{"formula": "Cd3Zn7Cl16", "sg": "P21/m, No. 11", "xc": "r2SCAN+rVV10", "heat of formation [eV atom⁻¹]": -1.28}
{"formula": "Li2Co5O10", "sg": "C2/m, No. 12", "xc": "r²SCAN", "magnetization M [μB per atom]": 0.00}
{"formula": "SrZr2CN2(10-14) slab", "sg": "R-3m, No. 166", "xc": "r²SCAN", "specific surface energy [J m-2]": 1.45}
{"formula": "ScTaC", "sg": "F-43m, No. 216", "xc": "r²SCAN", "magnetization M [μB per atom]": 0.00}
{"formula": "LiCoAl2", "sg": "Fm-3m, No. 225", "xc": "r²SCAN", "heat of formation [eV atom⁻¹]": -0.31}
{"formula": "Zr2Si(103) slab", "sg": "I4/mcm, No. 140", "xc": "r²SCAN", "specific surface energy [J m-2]": 2.25}
{"formula": "Mn6Ge", "sg": "C2/m, No. 12", "xc": "r²SCAN", "volumetric mass density [g/cm3]": 6.71, "energy relative to competing phases [meV per atom]": 25, "crystal binding energy relative to isolated atoms [eV atom⁻¹]": 3.39, "D(EF) [per eV per atom]": 0.55}
{"formula": "Hf3NiPt2(311) slab", "sg": "Cmcm, No. 63", "case": "ISPIN = 1", "xc": "r²SCAN", "workfunction [eV]": 4.13}
{"formula": "LuHf2Ta4N8", "sg": "P2/m, No. 10", "xc": "r²SCAN", "magnetization M [μB per atom]": 0.00}
{"formula": "BaZr4Tc3Sb", "sg": "Cmmm, No. 65", "xc": "r²SCAN", "average volume per atom [Å^3/atom]": 24.4}
{"formula": "NbRuB2", "sg": "Pnma, No. 62", "case": "V_Nb[0] center", "xc": "r2SCAN with the RPA's correction", "formation energy of a neutral Nb vacancy including the random phase approximation correction [eV]": 3.31}
{"formula": "MgTaIrZn", "sg": "F-43m", "xc": "r²SCAN", "K0 [GPa]": 181}
{"formula": "CdBeTe2", "sg": "Pna21, No. 33", "xc": "HSE06", "calculated bandgap energy [eV]": 2.74}
{"formula": "Ruddlesden–Popper NaLaTiO4", "xc": "r²SCAN", "volumetric mass density [g/cm3]": 4.92, "energy relative to competing phases [meV per atom]": 4, "crystal binding energy relative to isolated atoms [eV atom⁻¹]": 6.24}
{"formula": "Ir2SnAs4Te", "sg": "Pnnm, No. 58", "xc": "r²SCAN", "heat of formation [eV atom⁻¹]": -0.36}
{"formula": "Mg25Te2S23", "sg": "Immm, No. 71", "xc": "r²SCAN", "average volume per atom [Å^3/atom]": 18.3}